PtCoO$_2$(0001) (R$\bar{3}$m) contact on BaTiSi$_3$O$_9$(11$\bar{2}$0) (P$\bar{6}$c2) by r2SCAN+rVV10 with HSE06 band edges (remark: this method failed a lab check: a barrier's change between two metals on one substrate) => barrier height Φ$_{Bn}$ 1.80 eV, barrier height Φ$_{Bp}$ 3.26 eV
WSi$_2$(001) (I4/mmm) contact on Cs$_2$HgO$_2$(001) (I4/mmm) by r2SCAN+rVV10 with HSE06 band edges (remark: this method failed a lab check: a barrier's change between two metals on one substrate) => barrier height Φ$_{Bn}$ 2.65 eV, barrier height Φ$_{Bp}$ 0.76 eV
MnGa(001) (P4/mmm) contact on CuBSe$_2$(101) (I$\bar{4}$2d) by r2SCAN+rVV10 with HSE06 band edges (remark: this method failed a lab check: a barrier's change between two metals on one substrate) => barrier height Φ$_{Bn}$ 1.54 eV, barrier height Φ$_{Bp}$ 0.81 eV
Au(111)/Ca-terminated orthorhombic perovskite-structured CaTiO$_3$(010) stack by r2SCAN+rVV10 with HSE06 band edges => barrier height Φ$_{Bn}$ 2.01 eV
Cu(001)/B-type pentoxide-structured Nb$_2$O$_5$(110) stack by r2SCAN+rVV10 with HSE06 band edges => barrier height Φ$_{Bn}$ 1.03 eV
NiAl(110) (Pm$\bar{3}$m) contact on WS$_2$(0001) (P6$_3$/mmc) by r2SCAN+rVV10 with HSE06 band edges (remark: this method failed a lab check: a barrier's change between two metals on one substrate) => barrier height Φ$_{Bn}$ 0.69 eV, barrier height Φ$_{Bp}$ 0.81 eV
a-BTbO$_3$ in contact with GaAs by r2SCAN with hybrid band edges (remark: a learned potential made the glass; this method failed its lab check; 4f levels left out) => electron tunneling barrier 2.703 eV, hole tunneling barrier 3.222 eV
NbO on an InAlP$_2$(001) substrate by r2SCAN with HSE06 band edges (remark: this method failed its lab check) => barrier height Φ$_{Bn}$ 1.19 eV, barrier height Φ$_{Bp}$ 1.05 eV
AuPb2 on diamond(110) by r2SCAN with HSE06 band edges (remark: this method failed its lab check) => barrier height Φ$_{Bn}$ 3.86 eV, barrier height Φ$_{Bp}$ 1.44 eV
TaO$_2$(100) (P4$_2$/mnm) contact on RbSmS$_2$(10$\bar{1}$4) (R$\bar{3}$m) by r2SCAN+rVV10 with HSE06 band edges (remark: this method failed a lab check: a barrier's change between two metals on one substrate; 4f levels left out) => barrier height Φ$_{Bn}$ 0.22 eV, barrier height Φ$_{Bp}$ 2.87 eV
ZrNi$_2$Ga on a GaN(000$\bar{1}$) substrate by r2SCAN with HSE06 band edges (remark: this method failed its lab check) => barrier height Φ$_{Bn}$ 1.14 eV, barrier height Φ$_{Bp}$ 2.01 eV
C$_{49}$-TiSi$_2$ on a Si(111) substrate, with Ca segregation by r2SCAN with HSE06 band edges (remark: this method failed its lab check) => barrier height Φ$_{Bn}$ 0.35 eV, barrier height Φ$_{Bp}$ 0.77 eV
PdSn on an InGaAs$_2$(001) substrate by r2SCAN with HSE06 band edges (remark: this method failed its lab check) => barrier height Φ$_{Bn}$ 0.05 eV, barrier height Φ$_{Bp}$ 0.47 eV
WRh3 on c-BN(001) by r2SCAN with HSE06 band edges (remark: this method failed its lab check) => barrier height Φ$_{Bn}$ 3.28 eV, barrier height Φ$_{Bp}$ 2.50 eV
O as an interstitial at the interface of CoSi2(001) on Si(001), with half a plane of Co, 1.69×10¹⁴ per cm² by HSE (remark: an idealized interface; the same calculation in r2SCAN failed its lab check) => Φ$_{Bn}$ 0.80 eV, Schottky barrier height to p-type material, φ$_{Bp}$ 0.36 eV
Au on a 6H-SiC(0001) substrate by r2SCAN with HSE06 band edges (remark: this method failed its lab check) => barrier height Φ$_{Bn}$ 1.40 eV, barrier height Φ$_{Bp}$ 1.51 eV; vs lab value: Au on SiC (6H): Schottky barrier for electrons 1.95 eV (n-type, C-V), Schottky barrier for holes 1.45 eV ((0001) face, p-type, not corrected for image-force lowering, internal photoemission yield)